Simulation summary

SiO2-covered Si(110), O atom (bonded to 3 Si at 1.75 to 1.81 Å; 2.5 Å from the defect's centre; 0.4 Å into the Si from the interface) at interstitial H (charge +1; 0.1 Å into the amorphous SiO2 from the interface) in a stack by r2SCAN ΔSCF on HSE06 geometries (remark: atoms' shifts narrowly missed their lab check; one small model of the interface) => O 1s chemical shift relative to the same atom in the absence of the defect 2.20 eV
amorphous Ga-Zn oxide (Ga:Zn = 1:2), O atom (of a hydroxyl; neighbours Zn at 1.92 Å (which has 4 O), Zn at 2.01 Å (4 O), Zn at 2.09 Å (5 O); H at 1.038 Å; 1.04 Å from the defect) at interstitial H (charge -1; as a hydroxyl; nearest metals Zn at 2.2 Å, Zn at 2.4 Å, Zn at 2.4 Å, Zn at 2.5 Å and Zn at 2.6 Å) by LAK ΔSCF on r2SCAN geometries (remark: a learned potential made the glass; metals trap two of the electrons, and in HSE06 such forms are almost never as stable as charge +1; includes a lasting rearrangement of the glass; without the cell's charged background, about 0.2 eV higher per unit of positive charge) => O 1s chemical shift in binding energy, referenced to the average of all O sites in the defect-free film 0.81 eV
amorphous indium zinc oxide with an atomic In:Zn ratio of 1:2, O atom (neighbours In at 2.10 Å (which has 5 O), In at 2.16 Å (5 O), In at 2.20 Å (5 O), In at 2.62 Å (6 O); 2.66 Å from the defect) at an O vacancy holding one H (charge +1; as H on metal; the missing O was bonded to 2 In and 2 Zn; nearest metals Zn at 2.0 Å, In at 2.1 Å, Zn at 2.1 Å, In at 2.5 Å and Zn at 2.9 Å) by HSE06 ΔSCF on r2SCAN geometries (remark: not checked against measurements; a learned potential made the glass; without the cell's charged background, about 0.2 eV higher per unit of positive charge) => O 1s chemical shift in binding energy, referenced to the average of all O sites in the defect-free film -0.03 eV
amorphous indium gallium oxide with an atomic In:Ga ratio of 2:1, O atom (neighbours Ga at 1.80 Å (which has 4 O), Ga at 1.82 Å (4 O), In at 2.20 Å (6 O); 2.54 Å from the defect) at an O vacancy (charge +2; the missing O was bonded to 1 In and 2 Ga; nearest metals Ga at 2.6 Å, In at 2.7 Å, In at 2.9 Å, Ga at 2.9 Å and Ga at 3.5 Å) by r2SCAN ΔSCF (remark: not checked against measurements; a learned potential made the glass; includes a lasting rearrangement of the glass; without the cell's charged background, about 0.2 eV higher per unit of positive charge) => O 1s chemical shift in binding energy, referenced to the average of all O sites in the defect-free film 0.62 eV